1. LaCN2Cl (P21/m), +4.5% biaxial strain in the (001) plane: optB88-vdW electron effective mass m* 3.57 m_e
2. orthorhombic ordered PbS0.25Se0.25Te0.5 (Pmm2), biaxially strained by +1.6% in the (001) plane: PBEsol (remark: doubtful: the gap is so narrow that the bands may be inverted) electron effective mass m* 0.17 m_e
3. pyrochlore La2Ti2O7 (Fd-3m), +1% biaxial strain in the (001) plane: r²SCAN electron effective mass m* 0.95 m_e
4. orthorhombic Al3P2As (Imm2): PBE (remark: doubtful) electron effective mass m* 0.32 m_e
5. Ga2PAs (Cm): PBEsol electron effective mass m* 0.07 m_e
6. rhombohedral ordered AgTa0.5Nb0.5O3 (R-3): PBE electron effective mass m* 0.45 m_e
7. H4PF (P63mc): LDA electron effective mass m* 0.90 m_e
8. monoclinic Ga5AlP6 (Cm), biaxially strained by +1% in the (001) plane: PBEsol (remark: doubtful) electron effective mass m* 0.35 m_e
9. monoclinic Ge2SiN4 (Cc), [100], [010] shear strain component = +3.6%: PBE electron effective mass m* 0.28 m_e
10. TlF, sheet: r²SCAN electron effective mass m* 0.37 m_e
11. trigonal HfZr2S3Se3 (P3m1): r2SCAN+D3(BJ) electron effective mass m* 0.61 m_e
12. ordered GaTe0.25Se0.5S0.25, sheet: r²SCAN electron effective mass m* 0.25 m_e
13. Sc3InN4 (P-43m), -1% biaxial strain in the (111) plane: mBJ electron effective mass m* 0.38 m_e
14. SnGeSiO6 (P2): PBE electron effective mass m* 0.49 m_e
15. monoclinic Ga2AlSbAs2 (Cm), +2% (001) biaxial strain, out-of-plane dimension fixed: PBEsol electron effective mass m* 0.03 m_e
16. monoclinic LiAuI4 (P2_1/c), biaxially strained by +0.5% in the (001) plane: LDA electron effective mass m* 0.52 m_e